1. Pt2In3 (P-3m1), -1% uniaxial strain along [11-20]: r2SCAN avg. transverse strain εT 0.365 %
2. Sn4HfS8Se2 (C2/m, no. 12), +3% biaxial strain in the (001) plane, other dimensions held: rev-vdW-DF2 strain energy 14.36 meV atom⁻¹, mean in-plane stress σ∥ (positive = tensile) 3.136 GPa